| Crystal | Symmetry | System | Theory | Remark | Result |
|---|---|---|---|---|---|
| the reaction Ru(CH3)Cp(CO)2* → Ru(CH3)(CO)2* + (Cp)* on Ru(0001) precovered with 10.1 O per nm² | - | 1.59 nm² cell | RPBE//rev-vdW-DF2 | DFT didn't follow the whole path; the reactant is unbound in this method, so this means little | activation barrier from the adsorbed reactant 1.40 eV |
| ferroelectric orthorhombic HfO2 | - | substitutional tantalum on the hafnium site complexed with substitutional aluminum on the hafnium site, in its lowest form at each charge | HSE06 | the supercell may bias an open shell's anisotropy; not checked against measurements | lowest principal value of the elastic dipole (positive if it expands the crystal) (charge +1, Fermi level at the valence band top) -12.7 eV; middle principal value of the elastic dipole (positive if it expands the crystal) (charge +1, Fermi level at the valence band top) -9.1 eV; highest principal value of the elastic dipole (positive if it expands the crystal) (charge +1, Fermi level at the valence band top) -2.5 eV |
| rutile TiO2 | - | substitutional osmium on the titanium site, net spin 1 μB at charge +3 and 2 μB at charge +2 | HISS | depends on the cell's size; such values missed their lab check | vertical emission energy if radiative (electron capture at charge +3) 2.02 eV; vertical photoionization energy (electron release from charge +2) 3.75 eV |
| reaction H2* → 2 H* on Al-terminated θ-CuAl2(001) precovered with 21.9 H per nm² | - | 1.46 nm² cell | optB88-vdW//rev-vdW-DF2 | the same calculation in rev-vdW-DF2 missed its lab check on clean surfaces' barriers; a stray imaginary mode, so a lower structure may lie near; the surface itself rearranges; the layer rearranges into a higher form than its reference, and a lower one may exist | activation barrier from the adsorbed reactant 1.51 eV |
| intermetallic CaAg2 | Imma, no. 74 | - | r²SCAN+SOC | not checked against measurements | ballistic conductance per area (across the (111) plane) 0.525 ×10¹⁵ S/m²; ballistic conductance per area (mean over all planes) 0.489 ×10¹⁵ S/m² |
| AlN (aluminum nitride) | - | substitutional nickel on the aluminum site, charge -1, spin 1, about Cs symmetry, nucleus: N with 3 Al at 1.85 Å and 1 Ni at 2.03 Å, 2.03 Å from the atom with the most spin | r²SCAN on HSE06 geometries | - | quadrupole coupling eQVzz/h of ¹⁴N 0.82 MHz; net spin on the atom (in its Voronoi cell) 0.085 electrons |
| bare Ag(111) | - | ordered monolayer of the amine C4H11N (R-NH2 → RNH2*, R = butyl), 5.56 molecules per nm², 2 per cell | r²SCAN+rVV10 on rev-vdW-DF2 geometries | this kind of calculation missed its lab check; such changes were mostly too negative; not every molecule is bonded to the surface | change in work function on coating -1.83 eV |
| amorphous In-Ga-Zn-O (In:Ga:Zn = 2:1:3) | - | O atom (bonded to 2 In and 2 Zn at 1.99 to 2.28 Å), defect-free, quenched sample 4 | r²SCAN with semicore states | such values missed their lab check; a learned potential made the glass | quadrupole coupling C_Q of ¹⁷O 2.82 MHz |